{"formula": "wadeite-type Rb₂TiSi₃O₉", "xc": "r2SCAN", "density [g/cm³]": 3.60, "energy above competing phases [meV/atom]": -36, "cohesive energy [eV/atom]": 6.02}
{"formula": "Al₂TeSe₄", "sg": "I4/m", "xc": "r2SCAN", "lattice thermal conductivity in its best direction at 300 K by the Boltzmann equation in r2SCAN [W/(m K)]": 5.94}
{"formula": "V₅GaC₂", "sg": "Amm2", "xc": "r2SCAN", "net magnetic moment [μB/atom]": 0.00}
{"formula": "GaGeTe", "sg": "R-3m", "xc": "r2SCAN", "net magnetic moment [μB/atom]": 0.00}
{"formula": "MgHg₂CdSe₄", "sg": "I-42m", "xc": "r2SCAN+rVV10", "bulk modulus [GPa]": 52}
{"formula": "Hf3SnC", "sg": "Cmcm", "xc": "PBEsol", "volume [Å³/atom]": 17.8}
{"formula": "BaP₈", "sg": "P-1", "xc": "r2SCAN", "net magnetic moment [μB/atom]": 0.00}
{"formula": "Li₃Ta₁₂O₃₁", "sg": "Pm", "xc": "r2SCAN", "theoretical band gap [eV]": 0.00}
{"formula": "CaTi2SnO6", "sg": "Pmn21", "xc": "r2SCAN+rVV10", "density [g/cm³]": 4.98, "energy above competing phases [meV/atom]": 90, "cohesive energy [eV/atom]": 6.23}
{"formula": "gallium(III) telluride", "sg": "Cc", "xc": "r2SCAN", "remark": "the doped crystal may be unstable", "electron-phonon coupling λ with 0.1 holes per atom in r2SCAN": 0.59, "logarithmic mean energy of the phonons that couple with 0.1 holes per atom in r2SCAN [meV]": 4.2, "superconducting temperature by anisotropic theory with 0.1 holes per atom in r2SCAN [K]": 1.1, "superconducting temperature with 0.1 holes per atom in r2SCAN [K]": 1.0}
{"formula": "MgZn3Te4", "sg": "P-43m", "xc": "r2SCAN+rVV10", "lattice thermal conductivity in its best direction at 300 K by the Boltzmann equation in r2SCAN [W/(m K)]": 12.28}
{"formula": "CaMgGeO₄ olivine", "case": "temperature: 300", "xc": "HSE06", "lattice thermal conductivity along c at 300 K by the Boltzmann equation in HSE06 [W/(m K)]": 6.98}